Calculated properties

Si2Cl6 on am-Al2O3 with a surface OH concentration of 7.2×10¹⁴ cm⁻², not dissociated, surface concentration 0.90E14 cm-2 / HSE06-D3//r2SCAN+rVV10 (remark: not checked against measurements; one small patch, and a learned potential made the glass; the surface is metastable, as it has a lower form; a bond of the surface opens) / binding energy to the surface (negative if bound) -1.59 eV
MoO2Cl2 adsorbate on a bare m-HfO2(001) slab, not dissociated, surface concentration 0.95E14 cm-2 / r2SCAN+rVV10 (remark: not checked against measurements; partly dissociated, with a bond stretched by over 18%; the surface is metastable, as it has a lower form; at best metastable, as a reacted form is lower in r2SCAN+rVV10; a bond of the surface opens) / binding energy to the surface (negative if bound) -3.91 eV
NF3 adsorbed on hydroxylated wurtzite ZnO(10-10), with 3.0 terminal OH, 3.0 bridging OH and 3.0 H2O per nm², not dissociated, surface concentration 0.75E14 cm-2 / rev-vdW-DF2//r2SCAN+rVV10 (remark: not checked against measurements; at best metastable, as a reacted form is lower in r2SCAN+rVV10) / binding energy to the surface (negative if bound) -0.17 eV
PF3* on the Si-terminated hexagonal MoSi2(10-11) surface / rev-vdW-DF2 (remark: this method missed its lab check) / ΔE_ads (negative for stable adsorption) -1.07 eV / energy of formation from HF(g), PH3(g) and H2(g) -2.47 eV
SiCl4 adsorbed on diamond(100)-(2×1), with one H on each dimer atom, coverage 0.99 per nm², intact / RPBE-D3//r2SCAN+rVV10 (remark: not checked against measurements) / binding energy to the surface (negative if bound) -0.33 eV
ClF3 adsorption on Si(100)-2×1 with a single Cl on each atom of every dimer, not dissociated, surface concentration 0.85E14 cm-2 / ωB97M-V//r2SCAN+rVV10 (remark: not checked against measurements; at best metastable, as a reacted form is lower in r2SCAN+rVV10) / binding energy to the surface (negative if bound) -0.22 eV
SiH2 adsorption complex on an isolated two-dimensional MoS2 single layer, not dissociated, surface concentration 0.72E14 cm-2 / r2SCAN+rVV10 (remark: not checked against measurements) / binding energy to the surface (negative if bound) -1.22 eV
CH2CHCHCH2* on N/Ti-terminated TiN(100) / optB88-vdW//rev-vdW-DF2 (remark: the same calculation in rev-vdW-DF2 missed its lab check) / ΔE_ads (negative for stable adsorption) -1.24 eV / formation energy relative to CH4(g) and H2(g) 3.46 eV
AlMeCl2 adsorbed on bare CoSi2(111), ending in a Si-Co-Si trilayer, not dissociated, surface concentration 0.91E14 cm-2 / rev-vdW-DF2 (remark: not checked against measurements; counts from the monomer, though the vapour can be largely dimers; at best metastable, as a reacted form is lower in r2SCAN+rVV10) / binding energy to the surface (negative if bound) -1.45 eV
AlMe2(OiPr) adsorbed on bare Co(0001), not dissociated, surface concentration 0.68E14 cm-2 / rev-vdW-DF2 (remark: the same calculation in r2SCAN+rVV10 missed its lab check; counts from the monomer, though the vapour can be largely dimers; at best metastable, as a reacted form is lower in r2SCAN+rVV10) / binding energy to the surface (negative if bound) -1.56 eV
Rh(C2H4)2(acac) adsorbate on Rh(211), acac: acetylacetonate / r2SCAN+rVV10//rev-vdW-DF2 (remark: the same calculation in rev-vdW-DF2 missed its lab check; the slab's lower magnetic state isn't used) / ΔE_ads (negative for stable adsorption) -3.37 eV / formation energy referenced to solid Rh and gas-phase CH4, H2O and H2 7.77 eV
HCl/h-BN (freestanding monolayer), not dissociated, surface concentration 0.74E14 cm-2 / CCSD(T)-corrected RPA+rSE//r2SCAN+rVV10 (remark: not checked against measurements) / binding energy to the surface (negative if bound) -0.15 eV
BCl3 adsorbed on α-quartz SiO2(0001) with 9.7 geminal silanols per nm², coverage 0.70 per nm², intact / RPA+rSE@PBEsol//r2SCAN+rVV10 (remark: not checked against measurements) / binding energy to the surface (negative if bound) -0.60 eV
CO adsorbed on bare monoclinic ZrO2(-111), coverage 0.75 per nm², intact / ωB97M-V//r2SCAN+rVV10 / binding energy to the surface (negative if bound) -0.51 eV
NH3 on am-InGaZnO4 with a surface OH concentration of 6.9×10¹⁴ cm⁻², not dissociated, surface concentration 0.86E14 cm-2 / RPA@PBEsol//r2SCAN+rVV10 (remark: not checked against measurements; one small patch, and a learned potential made the glass; the surface is metastable, as it has a lower form) / binding energy to the surface (negative if bound) -0.84 eV
GaMe3 adsorbed on bare C54-TiSi2(001), not dissociated, surface concentration 0.64E14 cm-2 / rev-vdW-DF2 (remark: not checked against measurements; the thin slab distorts; the surface is metastable, as it has a lower form; at best metastable, as a reacted form is lower in r2SCAN+rVV10) / binding energy to the surface (negative if bound) -1.39 eV
atomic O adsorbed on Ge(100)-(2×1), with one H on each dimer atom, coverage 0.78 per nm² / HSE06-D3//r2SCAN+rVV10 (remark: not checked against measurements; at best metastable, as a reacted form is lower in r2SCAN+rVV10; a bond of the surface opens) / binding energy to the surface (negative if bound) -5.09 eV / E_ads (vs. ½ O2) -2.37 eV
CHCCCH adsorbed on the Mo (321) facet / r2SCAN+rVV10//rev-vdW-DF2 (remark: the same calculation in rev-vdW-DF2 missed its lab check) / ΔE_ads (negative for stable adsorption) -6.17 eV / formation energy relative to CH4(g) and H2(g) 3.56 eV
HfCl4 adsorbate on the clean (111) surface of iridium, not dissociated, surface concentration 0.98E14 cm-2 / RPA@PBEsol//r2SCAN+rVV10 (remark: not checked against measurements) / binding energy to the surface (negative if bound) -1.87 eV
Al(CH2CHCH2)Cl2* on Al/Co-terminated CoAl(110) / optB88-vdW//rev-vdW-DF2 (remark: the same calculation in rev-vdW-DF2 missed its lab check; some starts fell apart, so it may be short-lived) / ΔE_ads (negative for stable adsorption) -2.84 eV / formation energy referenced to solid Al and gas-phase CH4, HCl and H2 -1.88 eV
TiCl4 on the GaN(0001) surface with three F atoms per four top-layer Ga, not dissociated, surface concentration 0.95E14 cm-2 / RPBE-D3//r2SCAN+rVV10 (remark: not checked against measurements; partly dissociated, with a bond stretched by over 18%; the slab has an unscreened polarization field; a bond of the surface opens) / binding energy to the surface (negative if bound) -1.99 eV
adsorbed I atom on Si-terminated t-WSi2(112) / rev-vdW-DF2 (remark: this method missed its lab check) / ΔE_ads (negative for stable adsorption) -2.75 eV / formation energy relative to HI(g) and H2(g) -1.62 eV
NiCp2 adsorbed on Ni/Si-terminated NiSi(111) precovered with 1.3 (Cp) per nm², 1.54 nm² of surface per periodic cell / rev-vdW-DF2 (remark: this method missed its lab check on clean surfaces) / ΔE_ads (negative for stable adsorption) -1.53 eV / ΔΔE_ads vs. clean surface (positive = weaker binding) 0.37 eV
SiHCl3 adsorbed on Si0.5Ge0.5(100)-(2×1), with one Cl on each dimer atom, coverage 0.82 per nm², intact / ωB97M-V//r2SCAN+rVV10 (remark: not checked against measurements; one random arrangement of the alloy) / binding energy to the surface (negative if bound) -0.32 eV
adsorbed HCN on Al-terminated Al3Ta(110) / optB88-vdW//rev-vdW-DF2 (remark: the same calculation in rev-vdW-DF2 missed its lab check) / ΔE_ads (negative for stable adsorption) -1.31 eV / energy of formation from CH4(g), NH3(g) and H2(g) 1.79 eV
NH2 adsorbed on fluorinated rutile SnO2(110), with 4.7 terminal F and 4.7 bridging F per nm², coverage 0.78 per nm², intact / r2SCAN+rVV10 (remark: not checked against measurements; depends on the slab's thickness) / binding energy to the surface (negative if bound) -0.93 eV
TiCl4 adsorbed on fluorinated bixbyite In2O3(111) with 3.4 bridging F per nm², not dissociated, surface concentration 0.56E14 cm-2 / RPBE-D3//r2SCAN+rVV10 (remark: not checked against measurements; a bond of the surface opens) / binding energy to the surface (negative if bound) -1.30 eV
CH3CHO on Ni-terminated delta-Ni2Si(100) (axes b < a < c) / RPBE//rev-vdW-DF2 (remark: the same calculation in rev-vdW-DF2 missed its lab check) / ΔE_ads (negative for stable adsorption) -0.34 eV / energy of formation from CH4(g), H2O(g) and H2(g) 2.37 eV
Zr(NEtMe)4 adsorbed on β-Si3N4(0001) with 6.0 F and 6.0 NH per nm², coverage 0.67 per nm², intact / ωB97M-V//r2SCAN+rVV10 (remark: not checked against measurements) / binding energy to the surface (negative if bound) -0.83 eV
HN(CH3)2* on Al/Sc-terminated Al3Sc(111) / r2SCAN+rVV10//rev-vdW-DF2 (remark: the same calculation in rev-vdW-DF2 missed its lab check) / ΔE_ads (negative for stable adsorption) -1.22 eV / energy of formation from CH4(g), NH3(g) and H2(g) 0.89 eV
EtOH adsorbed on bare MgO(100), not dissociated, surface concentration 0.71E14 cm-2 / r2SCAN+rVV10 / binding energy to the surface (negative if bound) -0.79 eV
hexafluoroacetylacetone (enol) adsorbed on bare anatase TiO2(101), not dissociated, surface concentration 0.86E14 cm-2 / ωB97M-V//r2SCAN+rVV10 (remark: not checked against measurements; at best metastable, as a reacted form is lower in r2SCAN+rVV10) / binding energy to the surface (negative if bound) -1.34 eV